crystal  symmetry  case  functional  remark  result
HfZr3Co4Pt4In4  P-43m  -  r2SCAN  -  average DOS within approximately ±0.4 eV of the Fermi level 0.246 states/eV per atom; degree of spin polarisation around E_F 48.41 %; maximum site-projected spin moment 1.794 Bohr magnetons
InSb  Cmcm  +2% biaxial strain in the (100) plane  HSE06  -  average DOS within approximately ±0.4 eV of the Fermi level 0.332 states/eV per atom
rhombohedral MgLa2ZrO6  R-3  +1.5% isotropic strain within the (0001) plane  M06-HF  -  calculated energy band gap 13.02 eV
orthorhombic ordered Mg0.2Cd0.4Hg0.4Te  Imm2  +3% isotropic strain within the (001) plane  r2SCAN  -  strain energy 6.987 meV/atom; average in-plane stress (tensile positive) 1.060 GPa
monoclinic CdI3  C2  +1.6% isotropic strain within the (100) plane  r2SCAN  -  hole eff. mass (directional harmonic avg.) 1.596 m_e; 50th-percentile optical transition energy 5.337 eV; strain energy 0.539 meV/atom; average in-plane stress (tensile positive) 0.192 GPa
α-aluminum trihydride  -  at p = 20 GPa  WC  -  CBM effective mass 0.33 m_e
GeSb2Te4  -  sheet, +1% uniaxial strain along a shortest lattice vector  PBEsol  doubtful: the gap is so narrow that the bands may be inverted  CBM effective mass 0.10 m_e
tetragonal Fe5Mn3  I4/mmm  -  r2SCAN  -  average DOS within approximately ±0.2 eV of the Fermi level 0.659 states/eV per atom; degree of spin polarisation around E_F -0.40 %; VRH shear modulus G 89.25 GPa; VRH Young's modulus 224.2 GPa; elastic stiffness constant C11 297.3 GPa; elastic stiffness constant C12 48.69 GPa